Calculated properties

* SrEuMgH6 [P3m1]: r2SCAN+U, with Eu²⁺ and U = 5 eV energy position of the first unoccupied 4f state from r²SCAN+U 9.7 eV, energy position of the topmost occupied 4f state from r²SCAN+U -0.6 eV
* Eu2PO3N [Cmc21]: r2SCAN+U, with Eu²⁺ and U = 5 eV energy position of the first unoccupied 4f state from r²SCAN+U 11.4 eV, energy position of the topmost occupied 4f state from r²SCAN+U 1.3 eV
* Eu2SBr2 [P-3m1]: r2SCAN+U, with Eu²⁺ and U = 5 eV energy position of the first unoccupied 4f state from r²SCAN+U 11.4 eV, energy position of the topmost occupied 4f state from r²SCAN+U 1.1 eV
* LiEuCl3 [Cmcm]: r2SCAN+U, with Eu²⁺ and U = 5 eV energy position of the first unoccupied 4f state from r²SCAN+U 12.1 eV, energy position of the topmost occupied 4f state from r²SCAN+U 1.7 eV
* EuMg(CO3)2 [R-3c]: r2SCAN+U, with Eu²⁺ and U = 5 eV energy position of the first unoccupied 4f state from r²SCAN+U 12.9 eV, energy position of the topmost occupied 4f state from r²SCAN+U 2.3 eV
* EuSO4 [P2_1/m]: r2SCAN+U, with Eu²⁺ and U = 5 eV energy position of the first unoccupied 4f state from r²SCAN+U 13.3 eV, energy position of the topmost occupied 4f state from r²SCAN+U 2.3 eV
* Eu3PI3 [P21/m]: r2SCAN+U, with Eu²⁺ and U = 5 eV energy position of the first unoccupied 4f state from r²SCAN+U 9.5 eV, energy position of the topmost occupied 4f state from r²SCAN+U -0.8 eV
* EuAu5 [P6/mmm]: r2SCAN+U, with Eu²⁺ and U = 5 eV energy position of the first unoccupied 4f state from r²SCAN+U 8.3 eV, energy position of the topmost occupied 4f state from r²SCAN+U -2.2 eV